DFT results

Within DFT (r2SCAN), Pd4Sc5Si6 (space group No. 71) (remark: without LO-TO splitting) is found to have an ω_max(Γ) of 466 cm-1.
F2Ge2MnTe2 (space group No. 115) was studied in DFT (r2SCAN) (remark: has imaginary modes; without LO-TO splitting), where its ω_max(Γ) equals 266 cm-1.